Calculated properties

Q: What does r²SCAN+rVV10//rev-vdW-DF2 give for Co(CH2CHCH2)(CO)3* dissociation to Co(CO)3* and CH2CHCH2* on the Si-terminated CoSi2(111) surface at a precoverage of 8.1 H nm⁻² (simulation cell of 1.49 nm² in the surface plane) (remark: the same calculation in rev-vdW-DF2 missed its lab check on clean surfaces' barriers; the layer has a lower arrangement that the search missed; a lower path may have been missed; any barrier to entering the layer is left out)?
A: The transition-state energy relative to the gas-phase reactant is -0.67 eV.

Q: What does DD-r²SCAN give for a Zn-on-Ti substitution (ZnTi) in rutile TiO2 (M_tot = 1 μ_B at q = -1, M_tot = 0 μ_B at q = -2) (remark: one charge is never the lowest (negative U); depends on the cell's size; such barriers missed their lab check, and real ones can be far lower)?
A: The ΔEb for electron capture, q = -1 (classical, from potential energy curves along the configuration coordinate) is 0.62 eV.

Task: estimate the r²SCAN-D4//ωB97X-D3(BJ) result for the product complex of the gas-phase protolysis Rh(EtCp)(CO)2 + N2H4 → Rh(NH2NH)(CO)2 + EtCpH (singlet; EtCpH: 1-ethylcyclopentadiene) (remark: not checked against measurements).
Answer: enthalpy relative to the separated reactants at 298 K 41.7 kJ/mol

Q: What does r²SCAN ΔSCF on r²SCAN+rVV10 geometries give for a Cl atom (in Cl5Si2; bonded to Si; Cl-Si 2.04 Å; one of 2 alike) of the adsorbed product of the step O-H* + Si2Cl6 → O-Si(SiCl3)Cl2* + HCl (SiCl3 = trichlorosilyl) on hydroxylated monoclinic HfO2(001) surface (7.6 bridging OH/nm²) (coverage 0.95 × 10¹⁴ cm⁻²) (remark: its lab check passed, but had no case like this; the product may have lower forms)?
A: The BE(Cl 2p3/2) relative to E_vac of the surface prior to adsorption (single-line experimental calibration) is 204.59 eV.

Task: estimate the r²SCAN+rVV10//rev-vdW-DF2 result for the reaction Mo(N(CH3)2)4* → Mo(N(CH3)2)3* + N(CH3)2* on Mo(110) precovered with 5.7 CH3 per nm² (simulation cell of 1.75 nm² in the surface plane) (remark: the same calculation in rev-vdW-DF2 missed its lab check on clean surfaces' barriers; any barrier to entering the layer is left out).
Answer: transition-state energy relative to the gas-phase reactant -0.36 eV

Task: estimate the hybrid DFT (HSE06) result for a Si atom (bonded to 2 O at 1.62 to 1.66 Å and 1 N at 1.73 Å; 1.4 Å from the defect's centre; 4.9 Å into the amorphous Si4O5N2 from the other interface) at an O vacancy (charge 0; 4.7 Å into the amorphous Si4O5N2 from the interface) in a stack of Si(001) with an overlayer of Si4O5N2 (remark: one small model of the interface).
Answer: ground-state Si partial charge from intrinsic atomic orbitals 1.36 e

Task: estimate the r²SCAN+rVV10//rev-vdW-DF2 result for the reaction Al(N(CH3)2)2* + Ti(CH3)Cl3* → Al(N(CH3)2)2Cl* + Ti(CH3)Cl2* on Al-terminated Al3Ti(110) (remark: this method puts whole depositions too far uphill; may include the slab's own magnetism).
Answer: surface reaction energy ΔE, each adsorbate in its own cell -0.08 eV

Task: estimate the DD-PBE0 on HSE06 geometries result for the P-O pair (P_Ge–O_i) in zinc-blende Si0.5Ge0.5 (an ordered alloy, charge 0, spin 1/2, about Cs symmetry, nucleus: Si with 1 P at 2.32 Å and 3 Ge at 2.37 to 2.41 Å, 2.32 Å from the atom with the most spin, mean of 2 alike) (remark: this charge is never the stable one; probably depends on the cell's size; sensitive to the k-mesh; the isotropic part lacks core polarization).
Answer: A_iso(²⁹Si) -54.5 MHz and silicon-29 dipolar hyperfine coupling constant (A∥ − A_iso)/2 -5.09 MHz